Computed values

We ran optB88-vdW//rev-vdW-DF2 on SiH3SiH2SiH2 on CoSi2(111), Si-terminated, precovered with iPr-amd (1.3 nm⁻²) (1.49 nm² cell, iPr-amd: N,N'-diisopropylacetamidinate) (remark: the same calculation in rev-vdW-DF2 missed its lab check on clean surfaces; a pose with a barely broken bond is lower; an adsorbed state may be short-lived; the clean surface was searched harder than the layer; the clean surface's cell may differ in width) and found that its change in adsorption energy from the clean surface (positive if weaker) is 0.17 eV.

We ran r²SCAN on the hydrogen–vacancy complex (H_i–V_As) in cubic AlAs (charge 0, C2v symmetry, atom: the defect's H, with 2 Al as neighbours) (remark: the cell may be too small; may depend on the cell's size and k-points) and found that its on-site force constant (stiffest axis, with all other atoms held) is 4.42 eV/Å², its on-site force constant (middle axis, with all other atoms held) is 1.83 eV/Å², its on-site force constant (softest axis, with all other atoms held) is 1.70 eV/Å² and its harmonic zero-point energy with H less that with D is 45 meV.

When the nitrogen–boron complex (N_C–B_C) in 3C-SiC in F-43m (3C polytype, charge +1, spin 1/2, about Cs symmetry, nucleus: Si with 3 C at 1.87 to 1.90 Å and 1 B at 1.98 Å, 1.98 Å from the atom with the most spin, mean of 2 alike) is calculated with DD-PBE0 on HSE06 geometries, the net spin on the atom (in its Voronoi cell) is 0.073 electrons.

We ran r²SCAN on P on Si's site next to interstitial H in ZrSiO4 in I41/amd (charge 0) (remark: such values missed their lab check) and found that its initial-state O 1s binding-energy shift from the perfect crystal (one atom 3.7 Å from the defect's centre, the lower in value of 2 sorts there) is -0.07 eV, its initial-state O 1s binding-energy shift from the perfect crystal (one atom 3.7 Å from the defect's centre, the higher in value of 2 sorts there) is 0.03 eV, its initial-state O 1s binding-energy shift from the perfect crystal (one atom 3.8 Å from the defect's centre) is -0.06 eV and its initial-state O 1s binding-energy shift from the perfect crystal (one atom 4.0 Å from the defect's centre) is -0.13 eV.

We ran RPBE on molybdenum carbide (Mo2C) in Pbcn (ζ-Fe2N-type structure, axes a < c < b, in shear on (010) along [001], other stresses relaxed) (remark: the same calculation in r2SCAN missed its lab check; in r2SCAN an instability sets in before the peak) and found that its ideal shear strength (first peak of the true stress) is 19.1 GPa.

We ran PBEsol on wurtzite-structure GaN containing 4.17 at.% calcium and 4.17 at.% germanium relative to total cations (stress-free, one quasi-random Ga44Ca2Ge2N48 cell, uniform polarization reversal through the layered hexagonal structure) (remark: not checked against measurements) and found that its switching barrier is 438.3 meV per formula unit, its energy of the reversed state relative to the start, with the dopants left in place is 1.6 meV per formula unit and its spontaneous polarization (half the charge switched along c) is 131.8 μC/cm².

We ran r²SCAN on In on Si's site at the Frank partial of vacancy type in Si in Fd-3m (Burgers vector 1/3⟨111⟩, line along ⟨110⟩, fault plane (111), core structure: 5/7 ring, with every atom fourfold, one defect per 15.4 Å of line) (remark: this method missed its lab check) and found that its binding energy to the dislocation (positive if they attract, Fermi level at mid-gap, charge +1 at the core and -1 in the bulk) is 1.07 eV, its binding energy to the dislocation (positive if they attract, charge 0) is 1.37 eV and its binding energy to the dislocation (positive if they attract, charge -1) is 1.01 eV.

We ran HSE06 on r²SCAN geometries on a Ga atom (bonded to 4 O; 3.36 Å from the defect) at an O vacancy (charge +2; the missing O was bonded to 3 Ga; nearest metals Ga at 1.7 Å, Ga at 2.3 Å, Ga at 2.3 Å, Ga at 3.4 Å and Ga at 3.6 Å) in a-In–Ga–Zn–O with cation ratio In:Ga:Zn = 1:4:1 (remark: such values missed their lab check; a learned potential made the glass) and found that its quadrupole coupling C_Q of ⁷¹Ga is -14.5 MHz.

When vanadium diffusion by exchange with a vacancy in Mo3Al intermetallic in Pm-3n (on Mo's site, paired with a vacancy of Mo, rich limits set by the pure elements or spontaneous vacancies, ignoring other compounds) is calculated with PBEsol on r²SCAN geometries (remark: the same calculation in r2SCAN missed its lab check; an upper bound; diffusion in real samples may be far faster), the activation energy of diffusion with equilibrium vacancies (Mo-rich) is 6.64 eV and the activation energy of diffusion with equilibrium vacancies (Al-rich) is 6.32 eV.

We ran r²SCAN+rVV10 on an N atom (bonded to 2 C and Zr, and to Al of the surface; one of 2 alike) of intact adsorbed ZrCp(NMe2)3 on uncovered (111) face of aluminum (coverage 0.91 per nm²) (remark: partly dissociated, with a bond stretched by over 18%) and found that its bond length N-C is 1.47 Å, its bond length N-Zr is 2.54 Å, its bond length N-Al (to the surface) is 1.97 Å and its height above the adsorbate-free surface's top heavy atom is 2.6 Å.

We ran DD-PBE0 on HSE06 geometries on gold at the gallium position (Au_Ga) in wurtzite GaN in P6_3mc (charge +1, spin 3/2, about C3v symmetry, nucleus: Ga with 4 N at 1.93 to 1.96 Å, 3.25 Å from the atom with the most spin, mean of 3 alike) (remark: the isotropic part lacks core polarization) and found that its isotropic ⁶⁹Ga hyperfine coupling a is -15.7 MHz and its axial ⁶⁹Ga hyperfine coupling b (A∥ = a + 2b) is 0.92 MHz.

We ran r²SCAN with semicore states on an O atom (bonded to 1 In and 2 Zn at 1.90 to 2.07 Å) in amorphous In-Ga-Zn oxide (In:Ga:Zn = 2:3:1) (defect-free, quenched sample 8) (remark: such values missed their lab check; a learned potential made the glass) and found that its quadrupole coupling C_Q of ¹⁷O is 5.71 MHz.